Computed values

- amorphous InGaZnO₄, O atom (bonded to 1 In, 1 Ga and 1 Zn; 2.76 Å from the defect) at an O vacancy holding two H (charge 0; as two H on metals; the missing O was bonded to 2 In and 1 Ga; nearest metals In at 2.0 Å, Ga at 2.0 Å, In at 2.9 Å, Ga at 3.6 Å and Ga at 3.9 Å): r²SCAN (remark: such values missed their lab check; a learned potential made the glass; includes a lasting rearrangement of the glass) ¹⁷O quadrupolar coupling constant C_Q 5.00 MHz, quadrupolar asymmetry 0.67
- near-interfacial oxygen vacancy in the Al₂O₃/Al₀.₂₅Ga₀.₇₅N(0001) system, 3.2 Å into the amorphous Al2O3 from interface 2, the N face, (000-1), of Al0.25Ga0.75N against Al2O3, at a site bonded to 3 Al: TASK (remark: one site in one model; includes a wider rearrangement of the stack; not converged with the cell's size; a lower structure may be missing; the same calculation in HSE06 missed its lab check) U_eff (q = +1) 0.91 eV
- Si(001)-2×1 with adsorbed Cl on all spectator sites, band of the bend of SeH bonded to Si (one mode per cell) at the reacting site after the step H2Se(g) → SeH* + H* (at the two atoms of one dimer (bare Si and bare Si)), 2.4 nm² cell: r²SCAN+rVV10 (remark: not checked against measurements; this method's intensities are noisy on Si and Ge, and weak ones by twofold or more; the product may have lower forms) surface-normal component of the infrared intensity per cell 0.0 km/mol
- Al₃Sc (Pm3̄m), V_Al-V_Sc divacancy: r²SCAN (remark: not checked against measurements; a lower path may exist) migration volume 4.4 Å³, Vineyard prefactor 30 THz, modulus of the transition state's imaginary vibrational frequency 3.4 THz
- amorphous WO₃ surface bearing 4.1 OH groups per square nanometer, a model of the native oxide on W metal, reaction MoOCl4 → MoOCl3* + Cl*, 1.46 nm² cell, gas at 10 Pa: transition-state theory on HSE06-D3(BJ)//r²SCAN+rVV10 (remark: r2SCAN+rVV10 missed its lab check on sticking probabilities; one patch of a glass that a learned potential made; with estimated vibrations) log10 k_fwd (k_fwd in s⁻¹, adsorbed reactant) at 250 °C 4.9
- methylated amorphous SiO₂ with 2.8 Si-CH₃/nm² and 1.4 OH/nm² (model of SiOCH), reaction Si(OH)(OtBu)3 → C12H27O4Si* + H* (by O-H scission, opening one of the surface's Si-O bonds; Si(OH)(OtBu)3 = tris(tert-butoxy)(hydroxy)silane), 1.45 nm² cell: r²SCAN+rVV10 (remark: this method missed its lab check on barriers; a lower path may exist; one patch of a glass that a learned potential made; the slab may have a lower form) ΔE‡ (from the adsorbed state) 1.50 eV, ETS relative to the separated reactants 0.41 eV
- monoclinic ZrO₂, N substitutional on O complexed with the H interstitial, charge +1, spin 1/2, on the O site with 3 Zr at a mean 2.09 Å, about C1 symmetry: PBEsol on HSE06 geometries (remark: this charge is never the stable one) summed spin population Σρ(H) 0.04 electrons, summed spin population Σρ(N) 0.63 electrons, summed spin population Σρ(O) 0.33 electrons, summed spin population Σρ(Zr) 0.01 electrons
- beta-SiC, Au substitutional on C, charge +3: PBEsol (remark: from a small supercell, whose images affect the defect strongly) Au–Si interatomic distance (4 closest Si neighbours) 2.30 Å, spring constant along the Au–Si axis for each of the 4 nearest Si atoms 11.5 eV/Å²
- a-InGaZnO (In:Ga:Zn = 3:2:1) with one O atom replaced by F, at an O site originally bonded to Ga at 1.97 Å, In at 2.12 Å, In at 2.19 Å, In at 2.22 Å, Fermi level at the conduction band minimum, against ½F2 and ½O2: r²SCAN (remark: a learned potential made the glass; not checked against measurements; one site in one model; in a larger cell the conduction band may take its electrons) E_form, charge state -1 1.75 eV
- antiparallel PtSe₂ homobilayer switching from AbC AcB to AbC BaC stacking by interlayer sliding, under a vertical pressure of 4 GPa, sites lettered from the bottom, anions in capitals: HSE06-D3(BJ) on r²SCAN+rVV10 geometries (remark: not checked against measurements) change in the potential step ΔV = V(vacuum above) − V(vacuum below) -287.1 mV, switchable out-of-plane polarization P_2D (half the absolute change in dipole per area) 1.271 pC/m
- gas-phase reaction Si(OCH3)3(CH2CH2CH3) + cyclo[OSiH2OSiH2OSiH2OSiH2] → Si(OCH3)2(CH2CH2CH3)(OSiH2OSiH2OSiH2OSiH2OCH3), second reactant: a molecular model of a siloxane ring of four Si; surface modeled: silica: PW6B95-D3(BJ)//ωB97X-D3(BJ) (remark: not checked against measurements) Δ‡H at 298 K (singlet PES, referenced to separated reactants) 66.4 kJ/mol
- Ni(CH3NC(CH3)NCH2)(Me-amd) adsorbed on Ni-terminated δ-Ni2Si(100) (axes b < a < c), Me-amd: N,N'-dimethylacetamidinate: rev-vdW-DF2 shortest Ni–Si bond length between adsorbate and surface 2.19 Å, minimum Ni-Ni bond length between adsorbate and surface 2.50 Å, shortest C–Ni bond length between adsorbate and surface 1.99 Å, shortest N–Si bond length between adsorbate and surface 1.85 Å, shortest N–Ni bond length between adsorbate and surface 1.91 Å, longest Ni-N bond length in the adsorbate 2.19 Å
- the gas-phase abstraction TaI5 + H → TaI4 + HI: PW6B95-D3(BJ)//ωB97X-D3(BJ) (remark: the same calculation in ωB97M-V missed its lab check on transition metals' reaction enthalpies; strong spin-orbit coupling is left out) ΔrH(298 K) -108.0 kJ/mol
- monoclinic HfO₂, Ni substitutional on Hf, charge +1, spin 1/2, about C1 symmetry, nucleus: Hf with 7 O at 2.03 to 2.40 Å, 2.4 Å from the atom with the most spin: DD-PBE0 on HSE06 geometries (remark: a lower, rearranged state exists; the ground state is unsure) Voronoi spin population of the atom -0.008 electrons
- gas-phase dissociation SnH3(iPr) → SnH3 + iPr: ωB97M-V//ωB97X-D3(BJ) (remark: not checked against measurements) bond strength (BDE, 0 K) 2.56 eV
- substitutional As on one Al site 5.8 Å below the Al-terminated RuAl(100) surface: rev-vdW-DF2 (remark: this method missed its lab check on pure metals) substitution energy of As for Al (As referenced to gas-phase AsH₃ minus 3/2 H₂, Al to solid Al) -0.20 eV
- the transition state for diffusion of O into the Al/Co-terminated CoAl(110) surface, 1.5 O atoms/nm², between its most stable site up to 2.15 Å deep and that 2.15 to 4.3 Å deep: rev-vdW-DF2 largest shift in a host atom's position 0.41 Å, host strain energy E_strain 1.35 eV
- the asymmetric 43.2° grain boundary (5 -8 4)/(-10 -2 1) (Σ35) in fluorite AuAl2: r²SCAN (remark: not checked against measurements) grain-boundary energy γGB 1.02 J/m²
- bcc Mo, S substitutional: PBEsol (remark: a doubtful electronic state; this method missed its lab check) minimum principal component of the elastic dipole tensor (positive = expansive) -6.4 eV, P2, elastic dipole tensor eigenvalue with P1 ≤ P2 ≤ P3 (positive for expansion) -6.2 eV, largest principal value of the elastic dipole tensor (positive for lattice expansion) -6.2 eV
- the aqueous cleavage of the Si-N bond of SiH3-NHSiH3 (a cluster model of hydrogen-rich nitride or polysilazane) by water, 3 further explicit waters, in pure water, associative path: ωB97M-V/SMD//B3LYP-D4 (remark: this method missed its lab check; ωB97M-V's Si-N barriers are far below those from measured etch rates) gas-phase ΔEel part of the activation Gibbs energy at 25 °C 86.3 kJ/mol, continuum solvation contribution to the Gibbs energy of activation at 25 °C -25.5 kJ/mol, ZPE contribution to ΔG‡ at 25 °C -3.8 kJ/mol, thermal enthalpy part of the Gibbs energy barrier at 25 °C -2.3 kJ/mol, entropic component of the activation free energy (−TΔS, 25 °C) 44.5 kJ/mol
- the reaction CH2NH* → CH2N* + H* on Pt(111): optB88-vdW//rev-vdW-DF2 (remark: the same calculation in rev-vdW-DF2 missed its lab check) reaction barrier measured from the adsorbed reactant 1.33 eV, TS energy vs. gas-phase reactant -0.13 eV
- bare ruthenium(0001) versus amorphous SiO₂, OH coverage 4.1 nm⁻², initial uptake of (ethylcyclopentadienyl)(pyrrolyl)ruthenium after the inhibitor aniline (100 Pa; a full layer wherever it stays), precursor at 10 Pa: transition-state theory on r²SCAN+rVV10 (no better than guessing on published processes) (remark: this method missed its lab check on sticking probabilities; first steps on ideal surfaces, not a film's selectivity; one patch of a glass that a learned potential made; the limits are for a further step that takes 1 s or no time; the slab has a lower form; this approach missed its lab check on selectivity; uptake on Ru(0001) may be too high; uptake on SiO2 is rough) log10 uptake-rate ratio, Ru(0001) over SiO₂, at 150 °C (lower bound) 0.0, upper bound on log10 of the uptake-rate ratio, Ru(0001) to SiO₂, at 150 °C 7.1
- wurtzite GaN, As diffusing interstitially, path: the lowest for long-range travel within one plane, charge +3: r²SCAN (remark: a rival form or path lies close; not checked against measurements) migration barrier at a hydrostatic volumetric strain of -1.5% 0.990 eV, migration barrier at a hydrostatic volumetric strain of +1.5% 0.972 eV, diffusion barrier at +2% equibiaxial strain in the (001) plane 0.603 eV, minimum hopping barrier among orientations at ε = -1% under uniaxial stress σ ∥ [100] 1.021 eV, minimum hopping barrier among orientations at ε = +1% under uniaxial stress σ ∥ [100] 0.882 eV
- NbAl₃ (I4/mmm), O diffusing interstitially: RPBE on rescaled r²SCAN geometries (remark: not checked against measurements) Em in the (001) plane (w/o ZPE) 0.52 eV, diffusion barrier in the (001) plane with r2SCAN zero-point correction 0.53 eV